As₂₂Ba₁₃Si₆Sn₈ [I4̄2m] was studied in r²SCAN+rVV10, where its single-crystal elastic constant C11 equals 68.6 GPa, its single-crystal elastic constant C12 equals 24.2 GPa, its single-crystal elastic constant C13 equals 30.8 GPa, its single-crystal elastic constant C33 equals 41.8 GPa, its single-crystal elastic constant C44 equals 26.7 GPa and its single-crystal elastic constant C66 equals 18.8 GPa.
Sc2TiNbN4 [P2/m] was studied in DFT-r2SCAN, where its single-crystal elastic constant C11 equals 491 GPa, its single-crystal elastic constant C12 equals 139 GPa, its single-crystal elastic constant C13 equals 153 GPa, its single-crystal elastic constant C22 equals 493 GPa, its single-crystal elastic constant C23 equals 151 GPa and its single-crystal elastic constant C33 equals 486 GPa.
Within DFT-r2SCAN, AuInLa [Imm2] is found to have a single-crystal elastic constant C44 of 30.5 GPa, a single-crystal elastic constant C55 of 36.5 GPa and a single-crystal elastic constant C66 of 25.7 GPa.
Within r²SCAN+U, α-Ni₂O₇P₂ [P2₁/c] is found to have a single-crystal elastic constant C11 of 265 GPa, a single-crystal elastic constant C12 of 114 GPa, a single-crystal elastic constant C13 of 87.6 GPa, a single-crystal elastic constant C22 of 225 GPa, a single-crystal elastic constant C23 of 84.2 GPa and a single-crystal elastic constant C33 of 198 GPa.
MnAlO(PO4) [P21/c] was studied in r²SCAN+U, where its single-crystal elastic constant C11 equals 150 GPa, its single-crystal elastic constant C12 equals 55.5 GPa, its single-crystal elastic constant C13 equals 59.9 GPa, its single-crystal elastic constant C22 equals 141 GPa, its single-crystal elastic constant C23 equals 49.1 GPa and its single-crystal elastic constant C33 equals 125 GPa.
La₂MgMoO₆ [P1̄] was studied in r²SCAN+U, where its single-crystal elastic constant C44 equals 62.1 GPa, its single-crystal elastic constant C55 equals 59.4 GPa, its single-crystal elastic constant C66 equals 86.7 GPa, its single-crystal elastic constant C14 equals -3.5 GPa, its single-crystal elastic constant C15 equals 10.9 GPa and its single-crystal elastic constant C16 equals 11.4 GPa.
BaPb [Cmcm] was studied in DFT-r2SCAN, where its single-crystal elastic constant C44 equals 11.9 GPa, its single-crystal elastic constant C55 equals 28.9 GPa and its single-crystal elastic constant C66 equals 9.5 GPa.
C₂₆H₁₀F₂N₄S₂ [P1̄] was studied in r²SCAN+rVV10, where its single-crystal elastic constant C24 equals 0.4 GPa, its single-crystal elastic constant C25 equals -1.9 GPa, its single-crystal elastic constant C26 equals 4.6 GPa, its single-crystal elastic constant C34 equals -1.9 GPa, its single-crystal elastic constant C35 equals -5.5 GPa and its single-crystal elastic constant C36 equals 5.0 GPa.